DFT results

Within HSE06, Na2CaPuF8 (I-4m2) is found to have a calculated band gap of 3.91 eV.
Ta2Ir2InSb (I-42d, No. 122) was studied in r2SCAN, where its r2SCAN gap without the coupling equals 0.96 eV.
Within r2SCAN, La2MgPt3P4 (P-4m2, No. 115) is found to have an interband ε2 (3 eV) of 13 and an interband ε2 (5 eV) of 8.8.
Within r2SCAN, Sr2Pd6GaAs (R-3m) is found to have a plasma frequency of 0.76 eV, a rms Fermi velocity of 2.35 ×10⁵ m/s, a resistivity times mean free path of 254 ×10⁻¹⁶ Ω m², a lowest plasma frequency of 0.58 eV, a highest plasma frequency of 0.84 eV and a resistivity times mean free path along best axis of 221 ×10⁻¹⁶ Ω m².
SrSn(AsO4)2 (C2/m, No. 12) was studied in r2SCAN, where its electrons per atom (filled shells, Sn 5s) equals 0.6, its band centre from the valence band top (filled shells, Sn 5s) equals -7.33 eV, its electrons per atom (filled shells, Sn 5p) equals 0.9, its band centre from the valence band top (filled shells, Sn 5p) equals -4.81 eV, its electrons per atom (filled shells, As 4s) equals 0.5 and its band centre from the valence band top (filled shells, As 4s) equals -8.39 eV.
MnV2Te6 (C2/m) was studied in r2SCAN+rVV10, where its plasma frequency equals 1.96 eV, its rms Fermi velocity equals 2.92 ×10⁵ m/s, its resistivity times mean free path equals 46.0 ×10⁻¹⁶ Ω m², its lowest plasma frequency equals 1.39 eV, its highest plasma frequency equals 2.47 eV and its resistivity times mean free path along best axis equals 27.6 ×10⁻¹⁶ Ω m².
Within r2SCAN, KNaPa2O6 (R3, No. 146) is found to have a hole mass (in the ab plane) of 1.9 m_e and a hole mass (along c) of 1.6 m_e.
Ca2TaIr4Ga3 (P-4m2) was studied in r2SCAN, where its colour CIELAB (L*) equals 76, its colour CIELAB (a*) equals 5, its colour CIELAB (b*) equals 6 and its colour CIELAB (C*) equals 8.
Within r2SCAN+U, MgMnP2O7 (P-1) is found to have a field gradient Vzz (Mg) of 0.74 ×10²¹ V/m², a field gradient's asymmetry (Mg) of 0.20, a quadrupole coupling size (Mg) of 3.55 MHz, a highest NQR line (Mg) of 1.06 MHz, a field gradient Vzz (Mn) of 7.47 ×10²¹ V/m² and a field gradient's asymmetry (Mn) of 0.09.
Within HSE06, Cd2Ti3O8 (C2/m, No. 12) is found to have a calculated band gap of 4.12 eV.
Zn8Si (I4/mmm, No. 139) was studied in r2SCAN, where its reflectance (450 nm) equals 77 %, its reflectance (550 nm) equals 82 %, its reflectance (633 nm) equals 89 % and its reflectance (650 nm) equals 90 %.
CaAg4ZnIn2 (R-3m, No. 166) was studied in r2SCAN, where its width of hyperbolic range equals 0.00 eV and its mean interband ε2 from 800 to 2500 nm equals 33.
Ca3Fe4Ga4 (I-43m, No. 217) was studied in r2SCAN, where its largest spin moment within a sphere equals 2.64 μB and its best other order less best altermagnet equals -149 meV per magnetic atom.
Within r2SCAN+U, Bi2MgMnO6 (P2_1/c, No. 14) is found to have a net magnetic moment of 0.00 μB per atom.
SrPd2In5 (Immm, No. 71) was studied in r2SCAN, where its states at the Fermi level equals 0.28 per eV per atom.
EuNi2B2C (I4/mmm) was studied in r2SCAN, where its nearest neighbours (B–C) equals 1.48 Å, its nearest neighbours (Ni–B) equals 2.09 Å and its nearest neighbours (Eu–C) equals 2.58 Å.
AgCuVO4 (I-4, No. 82) was studied in r2SCAN+U, where its volume equals 14.0 Å³ per atom.
Within r2SCAN, MgRh6Bi4 (P-6m2) is found to have a field gradient Vzz (Mg) of 0.03 ×10²¹ V/m².
BaCr2As2 (I4/mmm, No. 139) was studied in r2SCAN, where its mean Bader charge (Ba) equals 1.34 e, its mean Bader charge (Cr) equals 0.75 e and its mean Bader charge (As) equals -1.42 e.
Within r2SCAN, Er2Mg3Ru (P4/mmm, No. 123) is found to have a bulk modulus of 54 GPa.
Mg5CuGa2 (P63/mmc) was studied in r2SCAN, where its elastic constant (C11) equals 103 GPa, its elastic constant (C12) equals 49.5 GPa, its elastic constant (C13) equals 13.9 GPa, its elastic constant (C33) equals 139 GPa and its elastic constant (C44) equals 29.4 GPa.
Within r2SCAN, FePd6Au (P4/mmm) is found to have an electrons per atom (filled shells, Fe 3d) of 6.3, a band centre from the Fermi level (filled shells, Fe 3d) of -3.98 eV, an electrons per atom (filled shells, Pd 4d) of 9.3, a band centre from the Fermi level (filled shells, Pd 4d) of -2.65 eV, an electrons per atom (filled shells, Au 5d) of 9.7 and a band centre from the Fermi level (filled shells, Au 5d) of -4.12 eV.
SrLaPt10 (Pmmm, No. 47) was studied in r2SCAN, where its electrons per atom (filled shells, La 5d) equals 2.0, its band centre from the Fermi level (filled shells, La 5d) equals -3.38 eV, its electrons per atom (filled shells, La 4f) equals 0.2, its band centre from the Fermi level (filled shells, La 4f) equals -2.16 eV, its electrons per atom (filled shells, Pt 5d) equals 9.0 and its band centre from the Fermi level (filled shells, Pt 5d) equals -3.25 eV.
Mg2AgZn16 (R3m, No. 160) was studied in r2SCAN, where its colour CIELAB (L*) equals 91, its colour CIELAB (a*) equals -1, its colour CIELAB (b*) equals -1 and its colour CIELAB (C*) equals 1.
V2Fe2Co2GeSi (P-4m2, No. 115) was studied in r2SCAN, where its magnetisation equals 0.51 T and its spin polarisation at Fermi level equals 92 %.
LaMn5P3 (Cmcm, No. 63) was studied in r2SCAN, where its net magnetic moment equals 0.00 μB per atom.
Within r2SCAN+rVV10, RbThS2F (P2_1/m, No. 11) is found to have a formation energy of -2.61 eV per atom.
Within r2SCAN+rVV10, FrK2Ag3Sb2 (R-3m, No. 166) is found to have an electrons per atom (filled shells, K 3p) of 6.0, a band centre from the valence band top (filled shells, K 3p) of -14.41 eV, an electrons per atom (filled shells, Ag 4d) of 9.9, a band centre from the valence band top (filled shells, Ag 4d) of -3.92 eV, an electrons per atom (filled shells, Sb 5s) of 1.7 and a band centre from the valence band top (filled shells, Sb 5s) of -8.30 eV.
Rb3InSi5O12(OH)2 (Cc, No. 9) was studied in r2SCAN, where its elastic constant (C11) equals 102 GPa, its elastic constant (C12) equals 44.9 GPa, its elastic constant (C13) equals 17.1 GPa, its elastic constant (C22) equals 96.8 GPa, its elastic constant (C23) equals 19.3 GPa and its elastic constant (C33) equals 92.4 GPa.
RbAuI2 (R-3m, No. 166) was studied in r2SCAN+rVV10, where its formation energy equals -0.73 eV per atom.
Within r2SCAN+U, InW3O9 (P6mm, No. 183) is found to have a nearest neighbours (W–O) of 1.89 Å and a nearest neighbours (In–O) of 2.84 Å.
YPd4CuZn2 (R-3m, No. 166) was studied in r2SCAN, where its plasma frequency equals 4.95 eV, its rms Fermi velocity equals 5.94 ×10⁵ m/s, its resistivity times mean free path equals 12.5 ×10⁻¹⁶ Ω m², its lowest plasma frequency equals 3.84 eV, its highest plasma frequency equals 5.42 eV and its resistivity times mean free path along best axis equals 10.7 ×10⁻¹⁶ Ω m².